Calculations on Chevrel-phase NaMo6Se8 (-2.4% biaxial strain in the (0001) plane) with PBEsol yield an out-of-plane strain ε⊥ for the (0001) orientation of 1.427 %.
Calculations on rhombohedral CsICl2 in R-3m, no. 166 (+3% shear strain between [0001] and [1-100]) with MACE-MPA-0 (machine-learned potential) yield a frequency of the lowest Γ-point optical mode (negative values denote imaginary frequencies) of 28.08 1/cm.
With PBE, we obtain for trigonal ordered Mg0.5Zn0.5O in P3m1, no. 156 (+0.8% uniaxial strain along [0001]) a mean atomic volume of 12.3 Å3/atom.
With r2SCAN, we obtain for SnPbSeTe in P4/mmm (+3% uniaxial strain along [001]) a mean atomic volume of 32.1 Å3/atom.
With PET-OMat-S (machine-learned potential), we obtain for NbTi3O8 in C2/m (-1% biaxial strain in the (001) plane) a strain energy per atom of 2.089 meV/atom and an average of the two in-plane principal stresses (tension taken as positive) of -3.026 GPa.
Calculations on orthorhombic ordered InP0.5As0.5 in Pmm2, no. 25 with LDA yield an enthalpy of formation of -0.20 eV per atom.
With r2SCAN+D3(BJ), we obtain for monoclinic WHf2MoS5Se3 in Pm, no. 6 an enthalpy of formation of -1.09 eV per atom.
With PBEsol, we obtain for cubic VFe2Si in Fm-3m, no. 225 (on the lattice of MnFe2Si) (remark: doubtful) a Hill shear modulus of 77.96 GPa, a Young's modulus (Voigt–Reuss–Hill average) of 215.0 GPa, an elastic tensor component C11 of 337.0 GPa and a ν_VRH of 0.379.
With PBEsol, we obtain for trigonal Pb3S2Se in P-3m1, no. 164 (-2% biaxial strain in the (0001) plane) a unit cell dimension a of 4.134 Å, a unit cell dimension c of 21.14 Å, a density ρ of 8.118 g/cm3, a mean nearest-neighbour distance of 2.959 Å, a minimum distance from S to its nearest neighbors of 2.938 Å and a longest S–neighbour distance in the first coordination sphere of 2.942 Å.
With PBE+D2, we obtain for trigonal ordered ZrSe0.5Te1.5 in P3m1, no. 156 (+4.5% shear strain between [11-20] and [0001]) a near-Fermi-level density of states (DOS, window half-width ≈ 0.2 eV) of 0.301 states/eV per atom.
With PBEsol, we obtain for Te in Pm-3m (at 2 GPa) a unit cell dimension a of 3.112 Å, a density ρ of 7.033 g/cm3, a mean nearest-neighbour distance of 3.112 Å, a minimum distance from Te to its nearest neighbors of 3.112 Å, a longest Te–neighbour distance in the first coordination sphere of 3.112 Å and a relative volume variation of -3.062 %. Experiment gives Te (hexagonal chains, P3121) at ambient pressure a density of 6.25 g/cm³ (298 K).
With PBEsol, we obtain for orthorhombic YScBN3 in Imm2, no. 44 a me* of 0.44 m₀.
With PBE0@PBE, we obtain for rhombohedral LiBiF6 in R-3, no. 148 a theoretical minimum direct energy gap of 5.842 eV.
Calculations on Co3NiCu3Hg in P-6m2 with PBEsol yield a net magnetization of 0.62 μ_B/atom.
With SevenNet-l3i5 (machine-learned potential), we obtain for hexagonal Mg2Hf3O8 in P63mc, no. 186 a Hill shear modulus of 58.05 GPa, a Young's modulus (Voigt–Reuss–Hill average) of 150.9 GPa, an elastic tensor component C11 of 294.6 GPa, an elastic tensor component C12 of 112.6 GPa, an elastic tensor component C13 of 71.58 GPa and an elastic tensor component C33 of 134.2 GPa.
Calculations on monoclinic CaMnTe2 in C2/m, no. 12 (-0.75% uniaxial strain along [010]) with PBE yield a unit cell dimension a of 7.525 Å, a unit-cell edge length b of 4.274 Å, a unit cell dimension c of 7.506 Å, a density ρ of 5.113 g/cm3, a mean nearest-neighbour distance of 2.987 Å and a minimum distance from Mn to its nearest neighbors of 2.926 Å.
Calculations on monoclinic LaScTa2O8 in P2, no. 3 with PBE yield a me* of 2.42 m₀.
Calculations on Al2O3 in Pna21 (-1.2% biaxial strain in the (010) plane) with PET-OMat-S (machine-learned potential) yield a strain energy per atom of 3.132 meV/atom and an average of the two in-plane principal stresses (tension taken as positive) of -4.614 GPa.
With rVV10, we obtain for wurtzite AlN in P63mc a theoretical bandgap energy of 4.03 eV. As measured, it has a band gap of 6.2 eV (adamantine, 300 K).
Calculations on cubic MnCoNiGe in F-43m, no. 216 with PET-OMat-S (machine-learned potential) yield an elastic tensor component C11 of 151.7 GPa, an elastic tensor component C12 of 168.3 GPa and an elastic tensor component C44 of 101.8 GPa.
Calculations on NbVO5 in Cm with PBEsol yield a minimum distance from O to its nearest neighbors of 1.602 Å and a longest O–neighbour distance in the first coordination sphere of 2.161 Å.
With r2SCAN, we obtain for Hf3ZrO8 in P-42m (-2.25% biaxial strain in the (001) plane) a me* of 1.08 m₀.
With MACE-MPA-0 (machine-learned potential), we obtain for Sb2TlP3 in P-6m2 (remark: without LO-TO splitting) a highest-frequency Γ mode without LO–TO splitting of 289 1/cm.
Calculations on monoclinic HfZrSi3 in Cc, no. 9 (-2.4% biaxial strain in the (001) plane) with PBE yield a near-Fermi-level density of states (DOS, window half-width ≈ 0.2 eV) of 0.469 states/eV per atom, a strain energy per atom of 7.861 meV/atom and an average of the two in-plane principal stresses (tension taken as positive) of -3.027 GPa.
With r2SCAN, we obtain for LiMnVF6 in P42nm (-2.25% biaxial strain in the (110) plane, other dimensions held) a net magnetization of 0.78 μ_B/atom.
Calculations on thortveitite-type Mg2As2O7 (+3% biaxial strain in the (010) plane) with PET-OMat-S (machine-learned potential) yield a frequency of the lowest Γ-point optical mode (negative values denote imaginary frequencies) of -75.35 1/cm.
Calculations on hexagonal Ni2Si with LDA yield an enthalpy of formation of -0.55 eV per atom. Experiment gives Ni2Si (anti-PbCl2 type, low-temperature form, Pnma) a formation enthalpy of -132 kJ/mol (298 K).
Calculations on trigonal W3TaS7Se in P3m1, no. 156 with PBE+D3(BJ) yield an enthalpy of formation of -0.96 eV per atom.
Calculations on xanthoconite (Ag3AsS3) with mBJ yield a theoretical bandgap energy of 2.32 eV. Measurements on Ag3AsS3 (R3c) find a band gap of 2.0 eV (approximate).
With LDA, we obtain for tetragonal MoO2 (-2% uniaxial strain along [110]) a near-Fermi-level density of states (DOS, window half-width ≈ 0.2 eV) of 0.691 states/eV per atom, a spin polarization near the Fermi level of 22.56 % and a maximum site-projected spin moment of 1.391 μB.
Calculations on cubic InTe in Fm-3m, no. 225 (-3% uniaxial strain along [001]) with r2SCAN (remark: without LO-TO splitting) yield a highest-frequency Γ mode without LO–TO splitting of 118 1/cm.
With PBEsol, we obtain for Mo4GaSe8 in F-43m (-0.5% biaxial strain in the (111) plane) a maximum site-projected spin moment of 0.149 μB, a strain energy per atom of 0.014 meV/atom and an average of the two in-plane principal stresses (tension taken as positive) of -0.539 GPa.